Computed values

* amorphous Al2O3 with 7.2 F per nm², surface Al atom (bonded to F and 4 O, and to F of the adsorbate; 1.7 Å below the adsorbate-free surface's top heavy atom) beside intact adsorbed HF, coverage 0.90 per nm²: HSE06 ΔSCF on r2SCAN+rVV10 geometries (remark: its lab check passed, but had no case like this; one small patch, and a learned potential made the glass; the surface is metastable, as it has a lower form; its calibration, in a metal, may not carry over; at best metastable, as a reacted form is lower; a bond of the surface opens) core-level Al 2p3/2 binding energy (from the vacuum level of the adsorbate-free surface, calibrated to one measured line) 82.14 eV
* clean RuAl(110) slab, surface Al atom (bonded to 6 Ru and 4 Al, and to N of the adsorbate; level with the adsorbate-free surface's top heavy atom) beside intact adsorbed pyrrole, 1.00 nm⁻² coverage: r2SCAN ΔSCF on r2SCAN+rVV10 geometries (remark: its lab check passed, but had no case like this; its calibration, in a metal, may not carry over) core-level Al 2p3/2 binding energy (from the Fermi level, calibrated to one measured line) 72.27 eV